Computed values

formula  space group  case  functional  remark  result
(2×1)-reconstructed Ge(100) surface with each dimer atom capped by a single H  -  etch step (*Ge)GeH3 + H(g) → *Ge• + GeH4(g) (H• breaking the last Ge-Ge back bond; once the site has reacted with 2 H2), 1.28 nm² surface cell  HSE06-D3(BJ)//r2SCAN+rVV10  its k-points omit Γ, so the gap may be too wide; may include the relief of strain in an etched pit  calculated E_g (thin slab with surface states, after the step, any gaseous product desorbed) 0.80 eV; highest occupied energy level of the slab relative to vacuum after the reaction step and removal of any gaseous product -4.84 eV; E_LUMO − E_vac of the slab (after the step, any gaseous product desorbed) -4.04 eV
Si  -  Pt–Al defect pair (PtSi–AlSi), charge 0, spin 1/2, about C1 symmetry, nucleus: Si with 1 Pt at 2.34 Å and 3 Si at 2.34 to 2.39 Å, 4.02 Å from the atom with the most spin  r2SCAN on HSE06 geometries  -  spin-up minus spin-down electron count in the atom's Voronoi cell 0.080 electrons
step in which adsorbed IrF₅ and adsorbed AlH₃F react to give adsorbed IrHF₅ and adsorbed AlH₂F on Al/Ir-terminated IrAl(110)  -  -  harmonic transition-state theory on RPBE//rev-vdW-DF2  a bond is so stretched that an adsorbate may be little more than its pieces; only an estimate, as no saddle converged  lg(k_rev/s⁻¹) at 300 °C, site-normalised, unit coverages 6.0
the reaction CH3CH* + O* → CH2CH* + OH* on Ni(111)  -  -  r2SCAN+rVV10//rev-vdW-DF2  the same calculation in rev-vdW-DF2 missed its lab check  activation barrier from reactants adsorbed at infinite separation 1.16 eV
CSi  F4̄3m, No. 216  (111) coherent twin boundary, rotational twin, 3% compressive strain normal to the plane, including the work against the corresponding constant stress, periodic images 34 Å apart  HSE06 on r2SCAN geometries  not checked against measurements; a shift away from the gap comes only from the repetition; not converged with the faults' spacing  calculated narrowing of the energy gap E_g -0.063 eV; valence band maximum relative to that of the perfect crystal 0.004 eV; ΔE_c relative to the perfect crystal (positive = higher in energy) 0.066 eV
3-layer stack of WSi2N4 in AbBcBbA BcCaCcB CbBaBbC stacking  -  stacking notation starts at the bottom, capitals mark anions  rev-vdW-DF2 with spin-orbit coupling  not checked against measurements  CBM weight on layer 2 from the bottom 50 %; CBM weight on layer 3 from the bottom 50 %
bare Mo(110) surface  -  reaction Mo(cht)(CO)3 → Mo(cht)(CO)2* + CO* (Mo(cht)(CO)3 = tricarbonyl(cycloheptatriene)molybdenum), 1.12 nm² supercell  RPBE//r2SCAN+rVV10  r2SCAN+rVV10 missed its lab check on barriers; a higher saddle may lie on the way  E_TS relative to the separated reactants -2.03 eV
orthorhombic Hf₀.₅Zr₀.₅O₂(100) film on an amorphous SiO₂ substrate  -  Hf atom (bonded to 6 O at 2.05 to 2.10 Å; 2.2 Å from the defect's centre; 4.1 Å into the orthorhombic Hf0.5Zr0.5O2 from the interface) at an O vacancy (charge +2; 5.7 Å into the orthorhombic Hf0.5Zr0.5O2 from the interface) in a stack  HSE06 ΔSCF  atoms' shifts narrowly missed their lab check; one small model of the interface; the alloy is an ordered stand-in; atoms move off their sites; the defect has rebonded away from its first site; the frozen core made Hf's shifts 21% too large in test molecules  core-level Hf 4f binding-energy shift (relative to the mean line inside the orthorhombic Hf0.5Zr0.5O2 without the defect) 0.27 eV
Ni at the Ru/TiN coincidence phase boundary, (0001) plane of Ru against the Ti-terminated (111) plane of TiN  -  solute coverage 1 atom per 1.01 nm², 16:13 coincidence cell, 13.9° rotation, TiN strained 0.3% and 0.3%  r²SCAN  this method missed its lab check; an idealized interface, with no sites tried inside the TiN; the conductor would break within itself first  Rice-Wang change in cleavage work per impurity atom (negative when embrittling), impurity left on the Ru side of the cleaved interface 0.18 eV; W_sep(segregated) − W_sep(clean), solute on the Ru free surface 0.03 J m⁻²
AlH(hfac)(a) → AlH(a) + hfac(a) on the iridium (111) surface  -  hfac: hexafluoroacetylacetonate  rev-vdW-DF2  this method missed its lab check; a bond is so stretched that an adsorbate may be little more than its pieces  barrier height from the adsorbed reactant to the transition state 1.59 eV
I⁻ formation from gaseous C₂H₅I by electron-induced ion-pair dissociation, leaving C₂H₅⁺  -  parent molecule: iodoethane  r2SCAN-D4//ωB97X-D3(BJ)  not checked against measurements  thermochemical reaction threshold ΔE(0 K) 7.46 eV
the gas-phase dissociation InCl3(OMe2) → InCl3 + Me2O  -  -  B2GP-PLYP-D3(BJ)//ωB97X-D3(BJ)  not checked against measurements  energy required to break the bond at T = 0 K 1.09 eV
m-HfO₂  -  H–Ti defect pair (Hᵢ–Ti_Hf), q = +1, point group C1  r²SCAN  -  hydrogen–oxygen bond distance in the defect center 0.975 angstrom; H···O distance from the defect H atom to the nearest acceptor it points toward 2.087 angstrom; net μ_spin 0 μ_B
amorphous Al₂O₃ with 7.2 OH/nm²  -  diethylzinc adsorbed, 1.11 nm² supercell  optB88-vdW//r2SCAN+rVV10  not checked against measurements; one patch of a glass that a learned potential made; the slab has a lower form  molecular adsorption energy, E(surface + molecule) − E(surface) − E(molecule) -1.09 eV
orthorhombic GeSe  -  La substituting for Ge (LaGe)  DD-RSH-CAM  a further charge may be stable; this method missed its lab check  q_max (stable charge states) 1 e; lowest charge state that is stable 0.00 e
c-[C(CCH₃)CHCH(O)CHCH]* + O* → c-[C(CCH₂)CHCH(O)CHCH]* + OH* on Ru(101̄1)  -  -  rev-vdW-DF2  this method missed its lab check  activation barrier from reactants adsorbed at infinite separation 1.34 eV
aqueous [Pt(C2O4)(H2O)2]  -  square planar, singlet, ligand bound by 2 carboxyl O; ligand, in any protonation state: oxalate  ωB97M-V/SMD//B3LYP-D4 with 12 explicit outer waters  -  total charge on the outer waters from IAO population analysis 0.23 e
gas-phase reaction RuF5 + H2 → RuHF4 + HF  -  -  transition-state theory on r2SCAN-D4//PBE0-D3(BJ)  not checked against measurements; oxidative addition wasn't searched  log10 of the pseudo-first-order rate coefficient (s⁻¹) at 200 °C under 100 Pa of the co-reactant -0.3; log10 of the pseudo-first-order rate coefficient (s⁻¹) at 300 °C under 100 Pa of the co-reactant 0.4; log10 of the pseudo-first-order rate coefficient (s⁻¹) at 400 °C under 100 Pa of the co-reactant 0.9
Ti substituting for Al at the (101)[010] symmetric tilt grain boundary in θ-CuAl2  -  substituting for Al 1.6 Å from the boundary plane, one solute atom per 0.92 nm²  r²SCAN  not checked against measurements; a lower structure of the clean boundary exists  segregation energy E_seg (zero: solute substituting in bulk CuAl₂, negative: bound) -0.12 eV
amorphous ternary oxide containing indium and gallium in a mole ratio of 3 to 1  -  O atom (bonded to 2 In and 1 Ga; 2.80 Å from the defect) at interstitial H (charge -1; as H on metal; nearest metals In at 1.8 Å, In at 1.9 Å, Ga at 3.1 Å, In at 3.2 Å and In at 3.4 Å)  r²SCAN  such values missed their lab check; a learned potential made the glass; usually not the lowest form at this charge; includes a lasting rearrangement of the glass; the sign means little, as η is near 1  ¹⁷O quadrupole coupling C_Q (eQV_zz/h) -4.41 MHz; EFG tensor asymmetry 0.98
bare W(110) surface  -  reaction [C4H12NSi]* + Mo(NtBu)2(NMe2)2 → NMe2* + [C4H12NSi]Mo(NtBu)2(NMe2)* (Mo(NtBu)2(NMe2)2 = bis(tert-butylimido)bis(dimethylamido)molybdenum) at a full inhibitor layer of bis(dimethylamino)dimethylsilane (bound by SiMe2(NMe2)2 → SiC4H12N* + C2H6N*; 1.3 per nm²), 1.48 nm² supercell  r2SCAN+rVV10  not checked against measurements; a higher saddle may lie on the way  E_TS relative to the separated reactants 2.70 eV; surface reaction barrier starting from the adsorbed state 3.48 eV
reactant-complex minimum on the gas-phase potential energy surface for HCl + Si(NH₂)₄ → NH₃ + SiCl(NH₂)₃  -  singlet; second reactant: a molecular model of an amino group; surface modeled: silicon nitride  r2SCAN-D4//ωB97X-D3(BJ)  not checked against measurements  enthalpy relative to the separated reactants at 298 K -48.2 kJ/mol
gaseous RuO2(OH)⁻  -  singlet, anion of: hydroxodioxoruthenium  ωB97X-D3(BJ)  -  E_ZPE 0.526 eV; lowest harmonic frequency 213 1/cm; highest harmonic frequency ω_max 3840 1/cm
an isolated pair of neutral Be and Rh atoms  -  lowest electronic state found, head-on collision, by centre-of-mass energy  scalar-relativistic MP2  not checked against measurements  r_min at 1 eV 1.397 angstrom; r_min at 3 eV 1.327 angstrom; r_min at 10 eV 1.169 angstrom; r_min at 30 eV 0.976 angstrom; r_min at 100 eV 0.751 angstrom; r_min at 300 eV 0.543 angstrom
wurtzite InN  P63mc  Sb on In's site, charge +2, no free-carrier scattering, 1e20 defects/cm³  PBEsol (partly with r2SCAN force constants) + T-matrix and Boltzmann transport  the same calculation in r2SCAN missed its lab check on dopants that give free carriers; the host's gap nearly or wholly closes in this functional  average inverse relaxation time for phonon-defect scattering at 0.5 THz (mass term only) 8e-05 ns⁻¹; average inverse relaxation time for phonon-defect scattering at 1 THz (mass term only) 0.0014 ns⁻¹; average inverse relaxation time for phonon-defect scattering at 1.5 THz (mass term only) 0.0079 ns⁻¹; average inverse relaxation time for phonon-defect scattering at 2 THz (mass term only) 0.034 ns⁻¹; average inverse relaxation time for phonon-defect scattering at 3 THz (mass term only) 0.30 ns⁻¹; average inverse relaxation time for phonon-defect scattering at 4 THz (mass term only) 0.34 ns⁻¹
electron-impact ion-pair formation from gas-phase Mg(SH)₂ yielding Mg(SH)⁺ and SH⁻  -  -  ωB97M-V//ωB97X-D3(BJ)  not checked against measurements  thermochemical reaction threshold ΔE(0 K) 8.54 eV
Nb(110) with 7.3 F per nm² on its terrace  -  etch step *NbF3 + *F → NbF4(g) (the Nb is an adatom, and takes F from the terrace), 1.23 nm² cell  RPBE//r2SCAN+rVV10  not checked against measurements  E_rxn to the adsorbed product state -0.06 eV; reaction energy to the most stable adsorbed product state found -0.38 eV
CaTiO₃ (perovskite, 8 f.u. cell, 1 La in place of Ca, 1 Al in place of Ti)  -  single SQS realization, relaxed to zero stress then held at constant strain, P1 symmetry, a ≤ b ≤ c in the pseudocubic frame, monodomain state at 0 K  PBEsol  the same calculation in r2SCAN+rVV10 missed its lab check; a very soft mode makes the permittivity uncertain along one axis; functionals disagree over twofold along one direction; the cell is polar, so this may be a frozen ferroelectric's response; r2SCAN+rVV10 overestimates undoped CaTiO3's permittivity  minimum principal static relative permittivity 141; second-largest eigenvalue of the total (electronic + ionic) dielectric tensor 220; maximum principal static relative permittivity 469
unimolecular decomposition of the isolated AlCl(AsH₃) cation to AlCl + AsH₃⁺  -  -  ωB97M-V//ωB97X-D3(BJ)  not checked against measurements  E_diss at 0 K 1.94 eV
β-Si₃N₄(0001) surface with OH and NH densities of 6.0 and 6.0 nm⁻², respectively  -  (cyclopentadienyl)trimethoxohafnium adsorbed, 1.50 nm² supercell  rev-vdW-DF2//r2SCAN+rVV10  not checked against measurements; the slab has a lower form  molecular adsorption energy, E(surface + molecule) − E(surface) − E(molecule) -1.02 eV
amorphous mixed oxide of indium, gallium and zinc in the atomic proportions 5:1:3  -  O atom (bonded to 1 Ga and 2 Zn; 3.23 Å from the defect) at an O vacancy (charge +2; the missing O was bonded to 2 In and 2 Zn; nearest metals Zn at 2.3 Å, In at 2.6 Å, Zn at 2.8 Å, In at 2.8 Å and Ga at 3.1 Å)  HSE06 on r2SCAN geometries  such values missed their lab check; a learned potential made the glass; includes a lasting rearrangement of the glass  ¹⁷O quadrupole coupling C_Q (eQV_zz/h) 4.80 MHz
the reaction Pt(CH3)2(CO)2* → Pt(CH3)2(CO)* + CO* on Si-terminated PtSi(011) (axes b < a < c)  -  -  harmonic transition-state theory on r2SCAN+rVV10//rev-vdW-DF2  the same calculation in rev-vdW-DF2 missed its lab check on barriers; it probably has a faster way to split  log10 of the rate constant of the forward reaction in s⁻¹ at 200 °C 8.8; log10 of the rate constant of the forward reaction in s⁻¹ at 300 °C 9.5; log10 of the rate constant of the forward reaction in s⁻¹ at 400 °C 10.0; lg(k_rev/s⁻¹) at 300 °C, site-normalised, unit coverages 7.3; log10 of the fraction of gas-phase collisions with the surface that lead to reaction at 300 °C 0.0